Calculated properties

Q: What does r²SCAN give for SnCu$_{2}$O$_{3}$ (space group Imm2)?
A: The resistivity–mean free path product along the worst axis is 154 ×10⁻¹⁶ Ω m².

Q: What does r²SCAN give for Sc$_{2}$OSe$_{2}$ (space group Ibam)?
A: The Pugh's ductility index (B/G) is 2.30, the longitudinal speed of sound is 5.65 km s⁻¹, the v$_{t}$ is 2.97 km s⁻¹, the mean sound speed is 3.32 km s⁻¹, the Debye temperature θ$_{D}$ is 376 K and the amorphous limit of the lattice thermal conductivity is 0.93 W/m·K.